Formula; Symmetry; Case; Theory; Remark; Result
TaRhZn2; P4mm; -; vdW-DF2; -; average volume per atom 16.7 Å³ per atom
Bi2NaRbSe4; C2, #5; -; SevenNet-0 (machine-learned potential); without LO-TO splitting; highest optical phonon frequency at Γ 164 cm⁻¹
CsAg2I3; Immm; -; r²SCAN+D3(BJ)-ATM+SOC; -; ΔE_f -0.95 eV per atom
AsGa4In2N4Sb; C2, #5; -; SCAN; doubtful: it includes the strain energy of another functional's geometry; ΔE_f -0.13 eV per atom
GeHf2PtS8; C2/m, #12; -; mTASK; -; CBM effective mass 0.48 mₑ
P4Pd2Sr; I4/mmm, #139; -; PET-OMat-S (machine-learned potential); without LO-TO splitting; highest optical phonon frequency at Γ 469 cm⁻¹
NiSnTe2; R-3m, #166; -; WC; -; "electronic density of states near the Fermi level (within about 0.2 eV) 0.682 states/eV per atom; average electron speed at the Fermi level 6.719 10⁵ m/s"
MgO8S2Sr; R-3, #148; ε_biax = -1.5% in the (0001) plane; HSE06; -; computed bandgap 8.22 eV
NbNi5; F-43m, #216; at 6 gigapascals; optB86b-vdW; -; computed bandgap 0.00 eV
AgBeCuGeSe4; I-4, #82; -; MACE-MPA-0 (machine-learned potential); without LO-TO splitting; highest optical phonon frequency at Γ 450 cm⁻¹
BaLu2Se4; Fd-3m, #227; -; AM05; -; softest optical mode frequency at q = 0 (negative if unstable) 39.95 cm⁻¹
Ga2PtRu; P4/mmm, #123; -; r²SCAN+rVV10; -; average volume per atom 13.9 Å³ per atom